Computed values

MS2 gives a sheet of VReS4 an ionisation energy of 5.77 eV.
PBE gives a (11-20) slab of ferroelectric LiTaO3 (7.8 Å thin film) an ionisation energy of 7.02 eV.
PBE0@PBE gives the (11-20) surface of KInS2 (R-3m) (7.9 Å film) an ionisation energy of 6.28 eV.
SCAN predicts that a (11-20) slab of Ga2AlPAs2 (No. 156) (8.0 Å thin film) has an ionisation energy of 5.48 eV.
HSE06 predicts that a two-dimensional crystal of BiSb3SeTe5 (No. 8) (1L nanosheet) has an ionisation energy of 5.23 eV.
PBE gives a (100) slab of BaTa2O6 (No. 55) (12.2 Å thin film) an ionisation energy of 5.57 eV.
MS2 predicts that a two-dimensional crystal of 1T-PtSe2 (No. 164) (thickness of 2 layers) has an ionisation energy of 4.98 eV.
LDA gives a (0001)-oriented film of AgCu3O2 (~12 Å thick, indexed on the ordered crystal's axes) an ionisation energy of 5.75 eV.